DFT results

| formula | symmetry | case | functional | calculated E_g [eV] |
|---|---|---|---|---|
| SrCuPtGe2 | I-4m2 | - | HISS | 0.0 |
| Ag2TeI6 | #162 | two-dimensional (2D) nanosheet, 2 layers | MGGAC | 2.0 |